Simulation summary

Crystal, Space group, System, Theory, Remark, Base-10 logarithm of the number of vacancies per host atom needed to bind half of the iodine atoms at 100 °C, Base-10 logarithm of the number of vacancies per host atom needed to bind half of the iodine atoms at 400 °C, Base-10 logarithm of the number of vacancies per host atom needed to bind half of the iodine atoms at 800 °C
TiSi2, Cmcm, I at a vacancy trap on the Ti sublattice, RPBE on rescaled r²SCAN geometries, "not checked against measurements; the lowest interstitial has a host atom off its site, which may take a high barrier to reach; the small cell strains the interstitial, raising its energy", -43.2, -24.2, -15.3